An ultrathin sheet of trigonal HgGaTeI (P3m1) (1-layer) was studied in HSEsol (remark: doubtful), where its ionization potential (IP) equals 6.04 eV.

Within LDA, an indium-on-gold substitution (14-fold site) in rhombohedral Ca₃Au₄Sn (R3̄m) (sublattice concentration 1/16) (remark: doubtful: it includes the strain energy of another functional's geometry) is found to have a substitution energy of 0.71 eV.

A neutral tantalum-site vacancy in tetragonal Hf₂TaAu (P4/mmm) (32-atom supercell, elemental reference states) was studied in r²SCAN, where its E_f equals 2.09 eV.

Neutral copper on the platinum site in tetragonal Pt₂CuGa (P4/mmm) (32-atom supercell, elemental reference states) was studied in r²SCAN, where its E_f equals 0.67 eV.

Measurements on undoped LaZnAsO (P4/nmm) find an optical gap of 1.5 eV (direct allowed; weak absorption tail below 3 eV, assigned with bulk data and calculations, optical absorption). An antimony-on-arsenic substitution in ZrCuSiAs-type LaZnAsO (doped with 12.5% antimony) was studied in HSE, where its computed width of the largest electronic gap close to EF equals 1.223 eV and its computed E_gap (HOMO-LUMO) equals 1.223 eV.

Within r²SCAN, cubic BaAgSi (P2₁3) is found to have a V/N of 27.4 Å3/atom.

An oxygen-on-nitrogen substitution (site 2 of 5) in monoclinic Ga₂Al₄N₅As (Cm) (sublattice concentration 1/10) was studied in r2SCAN+D3(BJ), where its substitution energy equals -2.22 eV.

Within r²SCAN, the (11-20) surface of AlB2-type TaB2 (P6/mmm) (4.6 Å film) is found to have a near-Fermi-level density of states (DOS, window half-width ≈ 0.2 eV) of 0.331 states/eV per atom.

An iron-on-cobalt substitution in tetragonal Ru₂CoAl₃ (I4/mmm) (doped with 12.5% iron) was studied in r²SCAN (remark: doubtful), where its near-Fermi-level density of states (DOS, window half-width ≈ 0.4 eV) equals 0.491 states/eV per atom, its spin polarization near the Fermi level equals -4.03 %, its net magnetic moment of the simulation cell (spin only) equals 2.799 Bohr magnetons and its maximum site-projected spin moment equals 2.933 Bohr magnetons.

The (111) surface of La2NiGa6 (Fm-3m) (15.3 Å film) was studied in GGA-PBEsol, where its E_surf equals 1.23 J m-2.

Within HSE12, the (010) surface plane of orthorhombic Ag₅Cu (Amm2) (8.4 Å slab) is found to have a vacuum work function of 4.04 eV.

Within GGA-PBEsol, the (311) surface of Cr (Im-3m) (4.7 Å film) (remark: doubtful) is found to have a mean distance to the closest neighbouring atom of 2.303 angstrom, a distance between the top and bottom atomic planes of the slab of 4.002 angstrom and a shortest interatomic distance of 2.293 angstrom.

Within HSE, a neutral lead-site vacancy (site 1 of 5) in monoclinic Pb₅SnS₅Te (Cm) (36-atom supercell, elemental reference states) (remark: doubtful: it includes the strain energy of another functional's geometry) is found to have an E_f of 1.65 eV.

A chromium-on-manganese substitution (3-fold site) in hexagonal Mn₃ZnC₂ (P6₃/mmc) (sublattice concentration 1/24) was studied in r²SCAN, where its substitution energy equals 0.04 eV.

orthorhombic YCuO₃ (Pbcm) was studied in HSE, where its cell length a equals 3.753 angstrom, its lattice parameter b equals 12.20 angstrom and its c equals 5.256 angstrom.

Within r²SCAN, the (010) surface plane of orthorhombic Hf₃NbCN₂ (Imm2) (11.3 Å slab) is found to have a mean distance to the closest neighbouring atom of 2.192 angstrom, a distance between the top and bottom atomic planes of the slab of 9.382 angstrom and a shortest interatomic distance of 2.131 angstrom.